DFT results

We ran r²SCAN on r²SCAN+rVV10 geometries on a Pca2_1 HfO₂ (100) slab in vacuum (6 cation layers) (P along c, 1×2 supercell, clean faces, 1 Ce_Hf per 51 Å² cell, dopants in the subsurface cation layer) (remark: the same calculation in r2SCAN+rVV10 missed its lab check) and found that its segregation energy of Ce from the film's middle, negative if favorable is -0.101 eV per Ce.